crystal; symmetry; system; method; remark; result
ordered Sr0.25Ca1.75Zr3O8; Cm, no. 8; -; DFT (r2SCAN); -; calculated band gap 4.3 eV
Mg8Al8AsO8N7; P1; -; hybrid DFT (HSE06); -; energy of formation -2.0 eV per atom
barium iridium oxide (Ba4Ir2O9); P321, no. 150; -; DFT (r2SCAN); -; "density 7.15 g/cm³; energy above competing phases 0 meV/atom; cohesive energy 5.30 eV/atom"
TaNbW intermetallic; Fmm2, no. 42; (010) surface plane; DFT-PBEsol; -; surface energy 2.8 J/m²
MgZr3O; Cmcm; interstitial Co; DFT (r2SCAN); -; "binding energy of one added Co atom -0.99 eV; volume that one added Co atom takes up 10.0 Å³; change of the cell's net moment with one Co atom added 1.09 μB"
Cu16Zn8Sn7WS32; I-4, no. 82; -; DFT (r2SCAN); the magnetic order is undecided; "largest atomic moment 0.95 μB; magnetisation 0.02 T; lead of parallel spins over the best other order 0.0 meV per magnetic atom"
GdBi (gadolinium monobismuthide); Fm-3m, no. 225; -; DFT (r2SCAN); -; volume 32 Å³ per atom
titanium tin telluride (TiSn15Te16); Im-3m, no. 229; (10-11) surface plane; r2SCAN+rVV10; -; surface energy 0.4 J/m²
Ba2InO3Br; P4/nmm; -; DFT (r2SCAN); -; calculated band gap 2.5 eV
titanium iridium nitride (Ti3IrN); Imma, no. 74; -; DFT (r2SCAN); -; energy of formation -1.3 eV per atom
La2Pt3CuSi4; P-4m2; -; DFT (r2SCAN); -; volume 18 Å³ per atom
tungsten aluminum silicide (W2AlSi3); P4mm, no. 99; -; DFT (r2SCAN); -; "shear modulus 159 GPa; Young's modulus 384 GPa"